DFT results

K2Sn2Se5S [P1] | r2SCAN+D3(BJ) | directional harmonic mean hole mass ⟨1/m_h*⟩⁻¹ 1.269 m₀ | energy relative to the composition-weighted average of KSnS3 and KSnSe3 in their P-1 forms 9.947 meV/atom
AgAuZnCl4 [I-4] | DFT-PBEsol | directional harmonic mean hole mass ⟨1/m_h*⟩⁻¹ 2.131 m₀ | highest phonon frequency at q = 0 for the cell used in the calculation 282.1 1/cm